compound & symmetry & system & theory & remark & change in the relaxed work of separation per Co atom (its segregation energy from the crystal to the new surface, negative if it embrittles) [eV] & relative change in the relaxed work of separation (from the pure crystal's) [%] \\
\hline
Ru & No. 194 & (0001) cleavage through a layer of substitutional Co on Ru sites, Co coverage of the plane 15.79 atoms nm⁻² or 1 per primitive 1×1 cell, no net cell charge, cleavage through a 2.13 Å interlayer gap & r2SCAN+rVV10 on r2SCAN geometries & the same calculation in r2SCAN missed its lab check & -0.37 & -14.5 \\